## Ga3HfRh4 [P4/mmm, No. 123], Si_Ga (site 2 of 3), sublattice concentration 1/12
DFT (PBEsol) results
ΔE_sub: 0.21 eV

## Li2NiO6I [R3], Co substituting for Ni, 1 in 4
hybrid DFT (HSE06) results
remark: doubtful: it includes the strain energy of another functional's geometry
ΔE_sub: -1.52 eV